| Crystal | Symmetry | Case | Method | Remark | Result |
|---|---|---|---|---|---|
| Sn3Ta2SSe9 | P3m1 | - | DFT (LDA) | - | mean density of states in a window of roughly ±0.4 eV centred on EF 0.293 states/eV per atom |
| indium antimonide | Cmcm | - | LAK | - | mean density of states in a window of roughly ±0.4 eV centred on EF 0.365 states/eV per atom |
| Y5Nb2O12 | C2/m | biaxial ε∥ = +1%, (001) plane | DFT (PBEsol) | - | mean density of states in a window of roughly ±0.4 eV centred on EF 0.081 states/eV per atom; strain energy 2.209 meV per atom; mean in-plane stress σ∥ (positive = tensile) 2.891 GPa |
| PtPdNiSi3 | Pm | - | DFT (PBEsol) | - | mean density of states in a window of roughly ±0.4 eV centred on EF 0.268 states/eV per atom |
| PtPd3Fe4 | I4/mmm | spin polarisation off | DFT (LDA) | - | mean density of states in a window of roughly ±0.4 eV centred on EF 2.109 states/eV per atom |
| Cu4Ag2PdIn3Sn2 | Pm | uniaxially strained by +3% along [001] | DFT (r2SCAN) | - | mean density of states in a window of roughly ±0.4 eV centred on EF 0.339 states/eV per atom; longitudinal stress in uniaxial tension (+) or compression (−) 1.888 GPa |
| Ta11Mn | Cmmm | - | DFT (PBEsol) | - | mean density of states in a window of roughly ±0.4 eV centred on EF 1.154 states/eV per atom |
| Y5O7 | C2/m | uniaxially strained by +3% along [010] | HISS | - | mean density of states in a window of roughly ±0.4 eV centred on EF 0.118 states/eV per atom; strain energy 9.754 meV per atom; longitudinal stress in uniaxial tension (+) or compression (−) 7.631 GPa |
| Mn3Pt4Ni4 | Immm | -2.25% biaxial strain in the (001) plane | DFT (PBEsol) | not the ground state | mean density of states in a window of roughly ±0.4 eV centred on EF 1.335 states/eV per atom; largest local spin magnetic moment μ_spin 2.969 Bohr magnetons; strain energy 12.09 meV per atom; mean in-plane stress σ∥ (positive = tensile) -7.408 GPa |
| CaIn5O8 | F-43m | - | N12 | - | mean density of states in a window of roughly ±0.4 eV centred on EF 0.091 states/eV per atom |
| Ni5Te8 | C2/m | - | DFT (LDA) | - | mean density of states in a window of roughly ±0.4 eV centred on EF 0.593 states/eV per atom |
| Zr4GaB | P4/mcc | - | DFT (PBEsol) | - | mean density of states in a window of roughly ±0.4 eV centred on EF 1.066 states/eV per atom |
| Rb2MnFeC6N6 | Fm-3m | uniaxially strained by +1% along [111] | r2SCAN-L | - | mean density of states in a window of roughly ±0.4 eV centred on EF 0.257 states/eV per atom; degree of spin polarisation around EF -99.06 %; largest local spin magnetic moment μ_spin 0.936 Bohr magnetons |
| Ta3Nb4Rh6 | R-3m | - | DFT (r2SCAN) | - | mean density of states in a window of roughly ±0.4 eV centred on EF 0.832 states/eV per atom |
| FeCo9Pt2 | P3m1 | - | DFT (r2SCAN) | - | mean density of states in a window of roughly ±0.4 eV centred on EF 0.757 states/eV per atom; degree of spin polarisation around EF -65.91 %; largest local spin magnetic moment μ_spin 3.049 Bohr magnetons |
| CoPtNi2Si4 | I4mm | ordering with I4mm symmetry, 20% of pairs unlike | SG4 | - | mean density of states in a window of roughly ±0.4 eV centred on EF 0.373 states/eV per atom; energy relative to the I4mm ordering with 100% unlike pairs 2.105 meV per atom |